Computed values

## AlCoGa4 (I4/mcm, #140), neutral Al_{Ga}, 24-atom cell, from the pure elements
DFT (LDA) results
remark: doubtful: it includes the strain energy of another functional's geometry
defect formation energy: -0.10 eV

## InN2SbTi4 (P-6m2, #187), neutral V_{In}, 32-atom cell, from the pure elements
r2SCAN+D3(BJ) results
defect formation energy: 2.46 eV

## CGeTi2 (R-3m, #166), neutral V_{C}, 28-atom cell, from the pure elements
PET-OMAD-S (machine-learned potential) results
defect formation energy: 3.10 eV

## Cl4Cs2I2Mo (I4/mmm, #139), neutral V_{Cl}, 36-atom cell, from the pure elements
hybrid DFT (HSE06) results
remark: doubtful: it includes the strain energy of another functional's geometry
defect formation energy: 1.58 eV

## AlPtSr2 (R3m, #160), neutral V_{Pt}, 28-atom cell, from the pure elements
DFT (r2SCAN) results
defect formation energy: 3.18 eV

## Sc3ZnN (Imma), neutral Sc vacancy (13-fold site), 30-atom cell, from the pure elements
DFT (r2SCAN) results
defect formation energy: 3.09 eV

## AuIrRhZn3Zr3 (P3, #143), neutral Rh_{Zr}, 27-atom cell, from the pure elements
r2SCAN+SOC results
remark: doubtful: it includes the strain energy of another functional's geometry
defect formation energy: 1.75 eV

## SeTe3W2, neutral Te_{Se} in a sheet, 36-atom cell, from the pure elements
N12 results
remark: doubtful: it includes the strain energy of another functional's geometry
defect formation energy: 0.46 eV

## Cl2F12Pb7 (P-6, #174), neutral V_{F} (1-fold site), 42-atom cell, from the pure elements
hybrid DFT (HSE06) results
defect formation energy: 4.98 eV

## F3Li2Rb (I4/mmm, #139), neutral V_{Li}, 30-atom cell, from the pure elements
DFT-PBEsol results
defect formation energy: 6.25 eV

## S4SnTe, neutral Te_{S} (next to 1 Sn and 2 Te) in a sheet, 36-atom cell, from the pure elements
hybrid DFT (HSE06) results
remark: doubtful: it includes the strain energy of another functional's geometry
defect formation energy: 0.12 eV

## NV3Zn2 (P4_132, #213), neutral O_{i}, 24-atom cell, from the pure elements
DFT-PBEsol results
defect formation energy: -0.32 eV

## SrVZnF6 (P312), neutral V interstitial, 27-atom cell, from the pure elements
DFT-PBEsol results
defect formation energy: 2.97 eV

## Ba3MgLa3Se8 (R-3m), neutral Ba vacancy, 30-atom cell, from the pure elements
DFT-PBEsol results
defect formation energy: 2.87 eV

## In9Mg2Sr (P4/mmm, #123), neutral Sr_{Mg}, 24-atom cell, from the pure elements
DFT-PBEsol results
defect formation energy: -0.97 eV

## AsBi2Te (R-3m, #166), neutral V_{Bi}, 32-atom cell, from the pure elements
PET-OMat-S (machine-learned potential) results
defect formation energy: 0.02 eV